Computed values

optB88-vdW//rev-vdW-DF2 gives the reaction cyclo[CH₂CH₂CH₂CH₂CH₂]* → cyclo[CH₂CH₂CH₂CH₂CH]* + H* on Al-terminated RuAl(100) (remark: the same calculation in rev-vdW-DF2 missed its lab check) an activation barrier relative to the adsorbed reactant of 1.32 eV and a transition-state energy relative to the gas-phase reactant of 0.84 eV.
r2SCAN+rVV10 gives the restructured bare (010) surface of β-Ga₂O₃ following adsorption of 7.3 hydrogen atoms per square nanometer (surface area of 1.37 nm² per cell) (remark: a rebuilt layer, which a real surface needn't reach) a HOMO level of the slab's upper half relative to vacuum of -6.37 eV and a LUMO energy of the top half of the slab with respect to the vacuum level of -2.77 eV.
ωB97M-V/C-PCM//B3LYP-D4 predicts that the aqueous cleavage of the Si-O bond of Si(CH3)3-OSi(OH)3 (a cluster model of a silylated oxide or low-k film) by acetic acid (3 further explicit waters, etchant at 1 mol/L, associative path) (remark: this method missed its lab check) has a ΔG_RC relative to isolated reactants (T = 25 °C) of 17.5 kJ/mol, a free energy of TS1 with respect to the isolated reactants at 25 °C (Si–O formation with 2 H transfers) of 140.2 kJ/mol, a ΔG(INT) vs. separated reactants (adduct, 25 °C) of 130.2 kJ/mol, a Gibbs free energy of TS2 (Si–O bond cleavage with H transfer) relative to the separated reactants at 25 °C of 126.8 kJ/mol and a ΔG(separated reactants → product complex) at 25 °C of 49.0 kJ/mol.
RPBE//rev-vdW-DF2 predicts that the decomposition of surface-bound N₂ to 2 surface-bound nitrogen atoms on Rh(111) already carrying 7.0 Cl per nm² (in-plane cell area 1.01 nm²) (remark: the layer rearranges into a higher form than its reference, and a lower one may exist) has an activation barrier relative to the adsorbed reactant of 4.02 eV, an activation energy of the reverse reaction from the separately adsorbed products of 2.07 eV and a transition-state energy relative to the gas-phase reactant of 4.07 eV.
detailed balance with unit sticking on optB88-vdW//rev-vdW-DF2 gives adsorbed Si₂H₆ on the Ni-terminated (100) surface of δ-Ni₂Si (axis convention b < a < c) (remark: the same calculation in rev-vdW-DF2 missed its lab check on binding energies) a common logarithm of the desorption rate coefficient k_des in s⁻¹ at 200 °C of -11.1, a common logarithm of the desorption rate coefficient k_des in s⁻¹ at 300 °C of -6.0 and a common logarithm of the desorption rate coefficient k_des in s⁻¹ at 400 °C of -2.5.
r2SCAN+rVV10 predicts that an inhibitor layer of butanethiol (bound by BuSH + OH* → C4H9S* + H2O) on amorphous MoO₃ surface bearing 4.1 OH groups per square nanometer, a model of the native oxide on Mo metal (A = 1.46 nm² per cell) (remark: this method missed its lab check on layers' densities and losses; one patch of a glass that a learned potential made; the full layer is unfavourable at 200 °C and 100 Pa; this layer may not form) has a reaction energy per added molecule from 3.4 to 4.1 per nm² of 0.26 eV.
r2SCAN+rVV10 gives the band of the rock of CH3 bonded to N (the 2nd highest in wavenumber of 3 such; 6 modes per cell) at the reacting site after the step Hf(NEtMe)4 → Hf(NEtMe)3* + NEtMe* on pristine β-Si₃N₄(0001) (in-plane cell area of 1.5 nm²) (remark: the product may have lower forms) a contribution of the assigned motion to the band of 49 %.
rev-vdW-DF2 gives the reaction Ru(C6H6)(chd)* + O* → Ru(chd)* + cyclo[CH(O)CHCHCHCHCH]* on Ru(0001) (chd: 1,3-cyclohexadiene) (remark: this method puts whole depositions too far uphill) a reaction energy E_rxn, non-interacting separate adsorbates of -1.17 eV.
r2SCAN on r2SCAN+rVV10 geometries gives a surface Hf atom (bonded to 6 O and H; 1.6 Å below the adsorbate-free surface's top heavy atom) beside reacted SiH3Cl (split into SiH3 (on Hf and O) and Cl (on Hf)) on hydroxylated monoclinic HfO₂(1̄11) surface (2.3 terminal OH/nm², 2.3 bridging OH/nm²) (surface concentration Γ = 0.76 nm⁻²) (remark: other products may be lower) an atoms-in-molecules (AIM) charge on Hf in the ground state of 2.62 e and a net Bader charge of the core-ionized hafnium atom, core-hole charge included of 2.73 e.
PBE0-D3(BJ) gives the gas-phase reaction AuMe(NH3) → AuMe + NH3 an Au-L bond length in the reactant (L = leaving ligand, bound through N) of 2.151 Å, a total Wiberg-Mayer bond order to the leaving ligand of 0.28, a relaxed force constant of the bond that breaks of 136 N/m, a Q_Bader(L), L = leaving ligand, reactant geometry of 0.17 e and an electronic dissociation energy to unrelaxed fragments of 131 kJ/mol.
ωB97M-V//ωB97X-D3(BJ) predicts that gaseous CFI3 (name: fluorotriiodomethane) has an IP_vert of 9.32 eV.
PBEsol gives Lu lattice sites left vacant at random in Al₃Lu (Pm3̄m) (concentration 23% on the lutetium sublattice, 5.8 per 100 sites overall) a volumetric mass density of 5.12 g cm⁻³ and a (V − V_perfect)/V_perfect at equal number of lattice sites (uncertainty ≥ 0.5 pp) of -3.3 %.
rev-vdW-DF2//r2SCAN+rVV10 predicts that the reaction [C4H10O2Si]H* + Hf(NMe2)4 → [C4H10O2Si]Hf(NMe2)3* + HNMe2 (Hf(NMe2)4 = tetrakis(dimethylamido)hafnium) at a full inhibitor layer of butyltrihydroxysilane (bound by Si(nBu)(OH)3 + H* → SiC4H11O2* + H2O; 2.8 per nm²), less one molecule per cell, on OH-terminated amorphous SiO₂ (4.1 OH nm⁻²) (A = 1.45 nm² per cell) (remark: not checked against measurements; from a constrained structure, not a true saddle; one patch of a glass that a learned potential made; the slab has a lower form) has a ΔE_TS (vs. separated reactants) of -0.92 eV and a reaction barrier from the adsorbed state of 0.01 eV.
r2SCAN predicts that a Zn atom (bonded to 4 O; 2.47 Å from the defect) at interstitial H (charge +1; as a hydroxyl; nearest metals Zn at 2.5 Å, Zn at 2.5 Å, In at 2.7 Å, Ga at 2.9 Å and Zn at 3.0 Å) in In-Ga-Zn oxide (amorphous, 1:3:6 metal atomic ratio) (remark: not checked against measurements; a learned potential made the glass; the structure isn't a minimum in HSE06; without the cell's charged background, about 0.2 eV higher per unit of positive charge; with the core hole its sign may differ) has an initial-state ΔBE(Zn 1s) vs. the Zn mean in the defect-free film of 0.00 eV and a ΔE_B(Zn 1s, initial state) with respect to the same site in the defect-free cell of 0.09 eV.
rev-vdW-DF2//r2SCAN+rVV10 gives the reaction HfCp2Me2 → Hf(C5H5)2Me* + Me* (HfCp2Me2 = bis(cyclopentadienyl)dimethylhafnium) at a full inhibitor layer of pyridine (bound by pyridine → C5H4N* + ½ H2; 4.7 per nm²) on bare W(110) (1.48 nm² cell) (remark: not checked against measurements; the reference layer relaxed to a lower form) a reaction energy to the adsorbed products, relative to the separated reactants of 0.88 eV.
RPBE ΔSCF on r2SCAN+rVV10 geometries gives a surface Ir atom (bonded to 9 Ir, and to C of the adsorbate; 0.1 Å above the adsorbate-free surface's top heavy atom; one of 2 alike) beside reacted CH2 (split into CH (on Ir) and H (on Ir)) on adsorbate-free Ir(111) (surface concentration Γ = 0.98 nm⁻²) (remark: other products may be lower) a binding energy of the Ir 4f7/2 photoemission line (zero at the Fermi level, calibrated using one measured line) of 60.58 eV and an iridium 4f7/2 core-electron binding energy shift (ΔCEBE) from the same level in the substrate of -0.23 eV.